orthorhombic GaPd$_3$Sr$_4$ (Pmm2) by DFT-r2SCAN → stiffness matrix element C$_{11}$ 56.6 GPa, stiffness matrix element C$_{12}$ 30.0 GPa, stiffness matrix element C$_{13}$ 26.4 GPa, stiffness matrix element C$_{22}$ 64.7 GPa, stiffness matrix element C$_{23}$ 28.8 GPa, stiffness matrix element C$_{33}$ 47.8 GPa
trigonal Hg(ClO$_4$)$_2$·6H$_2$O (P$\bar{3}$m1) by r²SCAN+rVV10 shifted to the HSE06 gap → direct-transition absorption onset at α = 1 × 10⁴ cm⁻¹ 6.18 eV, calculated absorption edge offset above E$_g$ 0.54 eV, direct-transition absorption onset at α = 10 × 10⁴ cm⁻¹ 6.50 eV, coefficient of direct absorption for 589 nm light 0.00 per μm, ideal PCE at 0.5 μm absorber thickness (direct transitions only) 0.0 %
tetragonal Ga$_2$MnCr$_3$ (P4mm) by DFT-r2SCAN → magnetic moment at the Mn site 3.47 μB
triclinic Pr$_2$SiO$_4$CN$_2$ (P$\bar{1}$) by GW (G0W0@r²SCAN) (remark: 4f levels left out) → calculated band gap E$_g$ 6.3 eV
orthorhombic GaKGeSe$_3$ (Cmcm) by r²SCAN+rVV10 → electron m* (∥ c) 0.084 m_e, electron m* (∥ a) 0.33 m_e, electron effective mass along b 12 m_e
monoclinic Al$_2$AgLa$_2$ (C2/m) by DFT-r2SCAN → imaginary part of the dielectric constant due to interband transitions at 3 eV 11, imaginary part of the dielectric constant due to interband transitions at 5 eV 6.8
orthorhombic CoIr$_2$Si (Cmcm) by DFT-r2SCAN → per-atom electron population of the occupied Ir(5d) states 8.1, centre of gravity of the occupied Ir 5d states with respect to the Fermi energy -3.60 eV, per-atom electron population of the occupied Co(3d) states 7.6, centre of gravity of the occupied Co 3d states with respect to the Fermi energy -2.65 eV, per-atom electron population of the occupied Si(3p) states 2.8, centre of gravity of the occupied Si 3p states with respect to the Fermi energy -5.59 eV
monoclinic Mn$_2$Ca$_2$Ge$_2$N (C2/m) by DFT-r2SCAN → per-atom electron population of the occupied Mn(3d) states 5.6, centre of gravity of the occupied Mn 3d states with respect to the Fermi energy -2.77 eV, per-atom electron population of the occupied Ge(4s) states 1.5, centre of gravity of the occupied Ge 4s states with respect to the Fermi energy -8.67 eV, per-atom electron population of the occupied Ge(4p) states 3.6, centre of gravity of the occupied Ge 4p states with respect to the Fermi energy -2.45 eV
monoclinic VMg$_2$Br$_6$ (C2/m) by DFT-HSE06 → calculated minimum vertical gap between the valence and conduction bands 4.38 eV
monoclinic ScNaAt$_4$ (P2/m) by r²SCAN+rVV10 → electric field gradient V$_{zz}$ at Na -0.23 ×10²¹ V/m², Na quadrupolar asymmetry parameter η$_Q$ 0.75, magnitude of e²qQ/h at the Na site 0.572 MHz, position of the highest-frequency peak in the sodium NQR spectrum 0.311 MHz, electric field gradient V$_{zz}$ at Sc -2.02 ×10²¹ V/m², Sc quadrupolar asymmetry parameter η$_Q$ 0.05
trigonal YSiBO$_5$ (P3$_1$) by DFT-r2SCAN → ratio of bulk modulus to shear modulus 2.00, longitudinal wave velocity 8.28 km/s, transverse elastic wave velocity v$_t$ 4.54 km/s, average elastic wave velocity v$_m$ 5.06 km/s, T$_D$ 689 K, lower limit of lattice thermal conductivity 2.0 W m⁻¹ K⁻¹
CdGa2I2Br2 (C2/m) by r²SCAN+rVV10 shifted to the HSE06 gap → calculated absorption edge offset above E$_g$ 0.32 eV, direct-transition absorption onset at α = 10 × 10⁴ cm⁻¹ 3.19 eV, coefficient of direct absorption for 589 nm light 0.00 per μm, ideal PCE at 0.5 μm absorber thickness (direct transitions only) 5.2 %